Simulation summary

| Crystal | Space group | Functional | Result |
|---|---|---|---|
| AgSe2Y | R-3m | DFT-r2SCAN | calculated least direct gap 2.43 eV |
| Ge2MgO7Sr2 melilite | - | DFT-r2SCAN | energy of formation -2.6 eV per atom |
| LaLu2Pt2 | Pnma | DFT-PBEsol | volume 25 Å³ per atom |
| MgS6Ta2 | C2/m | DFT-r2SCAN | density 5.85 g/cm³; energy above competing phases 61 meV/atom; cohesive energy 5.06 eV/atom |